Task: estimate the r2SCAN result for Y2TaAs3O (Immm, No. 71).
Answer: formation energy -1.49 eV per atom

Task: estimate the r²SCAN+SOC result for Hf2ZnAl (Amm2).
Answer: formation energy -0.34 eV per atom

Task: estimate the r2SCAN result for La2FeAlO6 (C2/m, No. 12).
Answer: formation energy -3.23 eV per atom

Q: What does r2SCAN give for Cs2InH5 (P4/mmm, No. 123)?
A: The formation energy is -0.17 eV per atom.

Q: What does WC give for Mn5Ge (R32, No. 155) (remark: not the ground state; doubtful: it includes the strain energy of another functional's geometry)?
A: The formation energy is -0.02 eV per atom.

Q: What does RPA@r²SCAN give for W5Ta (P4/mmm, No. 123)?
A: The formation energy is -0.06 eV per atom.

Task: estimate the PET-OMAD-S (machine-learned potential) result for Pb7STe6 (C2/m, No. 12).
Answer: formation energy -0.39 eV per atom

Q: What does MS-PBEl give for BaCuTeO6 (P-31c, No. 163) (remark: doubtful: it includes the strain energy of another functional's geometry)?
A: The formation energy is -1.24 eV per atom.

Q: What does PBEsol give for Zn2WO4 (C2/c, No. 15)?
A: The formation energy is -1.62 eV per atom.

Task: estimate the rVV10 result for HfFeAl5 (P4/mmm, No. 123) (remark: doubtful: it includes the strain energy of another functional's geometry).
Answer: formation energy -0.37 eV per atom

Task: estimate the RPA@r²SCAN result for ScAl3BN5 (Cm, No. 8).
Answer: formation energy -1.29 eV per atom

Task: estimate the OFR2 result for ScNb2Al4 (I4/mmm, No. 139) (remark: doubtful: it includes the strain energy of another functional's geometry).
Answer: formation energy -0.41 eV per atom

Q: What does MACE-MPA-0 (machine-learned potential) give for ordered MgS0.25Te0.75 (R3m, No. 160)?
A: The formation energy is -0.98 eV per atom.

Task: estimate the mBEEF result for YZnSbO (P4/nmm, No. 129) (remark: doubtful: it includes the strain energy of another functional's geometry).
Answer: formation energy -1.85 eV per atom

Task: estimate the SevenNet-l3i5 (machine-learned potential) result for HfCrIr6 (P4/mmm, No. 123).
Answer: formation energy -0.46 eV per atom

Q: What does rVV10 give for PtTi (P213, No. 198) (remark: doubtful: it includes the strain energy of another functional's geometry)?
A: The formation energy is -0.74 eV per atom.

Task: estimate the HSE06 result for Ni5Co2Sn (I4/mmm).
Answer: formation energy -0.14 eV per atom

Task: estimate the r2SCAN result for LaRhGa (P-62m).
Answer: formation energy -0.86 eV per atom

Q: What does r2SCAN give for PdPt5B2 (Immm, No. 71)?
A: The formation energy is -0.22 eV per atom.

Task: estimate the SevenNet-l3i5 (machine-learned potential) result for ZrRuFeSn (P-43m, No. 215).
Answer: formation energy -0.34 eV per atom

Q: What does r2SCAN give for La3Y3Pd8 (R3, No. 146)?
A: The formation energy is -0.89 eV per atom.

Q: What does RPA@r²SCAN give for KIrS2 (P63/mmc, No. 194)?
A: The formation energy is -0.90 eV per atom.

Task: estimate the PET-MAD-S 1.6 (machine-learned potential) result for Nb5Ir4Pd (P4/mmm).
Answer: formation energy -0.53 eV per atom

Q: What does PBEsol give for Mn14VCo (P4/mmm)?
A: The formation energy is 0.01 eV per atom.